chalcopyrite AgAlS2 (I-42d), at 0.5 GPa / PBEsol / low-frequency dielectric constant: 8.3
PbSiGe2 (C2/m, #12) / PBEsol / DOS within ~0.2 eV of E_F: 0.090 states/eV per atom
2H-chromium disulfide (P63/mmc, #194), +1.8% shear, axes [11-20] and [0001] / PET-MAD-S 1.6+D3(BJ) (machine-learned potential) (remark: without LO-TO splitting) / highest phonon wavenumber at q = 0 (without LO–TO splitting): 507 cm^-1
B20 PtAl / PET-OMat-S (machine-learned potential) / formation energy: -1.05 eV atom⁻¹; vs measured: formation enthalpy = -47.95 kcal/mol (298 K)
In3AlP4 (I-42m), -2.4% biaxial strain in the (100) plane / r²SCAN / energy relative to the unstrained structure: 9.509 meV per atom / half-trace of the in-plane stress tensor (compression negative): -2.677 GPa
LiZnP (lithium zinc phosphide) (Cmc21, #36) / PBEsol / maximum zone-centre phonon frequency ω_max of the modelled cell: 359.8 cm^-1
LuSc2Co3C6 (C2, #5) / HSE06 / atomic volume: 10.6 Å^3/atom
Sr2CuO2F2 (I4/mmm, #139) / HSE06 / atomic volume: 14.2 Å^3/atom
BaSrInGaAl2 (Imm2, #44) / r²SCAN+D3(BJ)+SOC / calculated bandgap: 0.00 eV
MgNi2Ga (P4/mmm, #123) / r²SCAN / DOS within ~0.2 eV of E_F: 0.532 states/eV per atom / average electron speed at the Fermi level: 4.760 10⁵ m/s / arithmetic mean of the Voigt and Reuss shear moduli: 56.15 GPa / VRH Young's modulus: 148.0 GPa / elastic stiffness c11: 212.4 GPa / elastic stiffness c12: 74.83 GPa
CaZn2In (Fm-3m) / r²SCAN / electrical resistivity at 300 K: 9.7 μΩ·cm
MgHg2Zn3S6 (P3m1, #156) / GW (G0W0 from HSE06) / calculated bandgap: 2.16 eV